formula & space group & case & theory & remark & energy of substitution [eV] \\
\hline
ordered InP$_{0.75}$Sb$_{0.25}$ & P1 & point defect Al$_{In}$ (site 1 of 8), 1/16 substitution & MS1 & doubtful: it includes the strain energy of another functional's geometry & -0.68 \\
N1 Ta1 V1 & P3m1 & point defect Nb$_{Ta}$, 1/9 substitution & PET-OMat-S (machine-learned potential) & - & 0.11 \\
As1 C1 Ti2 & R-3m & vanadium substitutional on Ti, 1/14 substitution & MACE-MPA-0 (machine-learned potential) & - & 0.53 \\
FeRhCoGa & F-43m & Zn substituting for Ga, 1 in 8 & DFT (PBEsol) & - & 0.49 \\
ordered GaAs$_{0.6}$Sb$_{0.4}$ & Cm & point defect Te$_{Sb}$, 1/6 substitution & DFT (PBEsol) & doubtful & 0.26 \\
Mn1 P2 Ti6 & P31m & point defect W$_{Ti}$ (12-fold site), 1/18 substitution & HSE06 hybrid DFT & doubtful: the cells may differ in a second way, such as a distortion that only some of them made, so their differences needn't come from the stated change & 0.10 \\
molybdenum dinitride (MoN$_2$) & P-6m2 & point defect As$_{N}$, 1/36 substitution & vdW-DF2 & - & 3.58 \\
Ca1 La2 N1 Sn1 & P2/m & point defect S$_{N}$, 1/6 substitution & r2SCAN+D3(BJ)-ATM & - & -0.24 \\
Fe1 Ga12 Mn1 & Amm2 & point defect Si$_{Ga}$ (next to 1 Fe and 10 Ga), 1/24 substitution & DFT-LDA & doubtful: it includes the strain energy of another functional's geometry & 0.47 \\
Au3 Pd8 & C2/m & point defect Ag$_{Au}$ (next to 12 Pd), 1/9 substitution & DFT (PBEsol) & - & 0.15 \\
Al6 Ge5 & R-3c & point defect Co$_{Al}$, 1/24 substitution & MACE-MPA-0 (machine-learned potential) & - & 0.17 \\
ordered Sr$_{0.375}$Ca$_{0.625}$ & Cmmm & point defect Hf$_{Ca}$ (site 2 of 3), 1/20 substitution & HSE06 hybrid DFT & doubtful: it includes the strain energy of another functional's geometry & 2.78 \\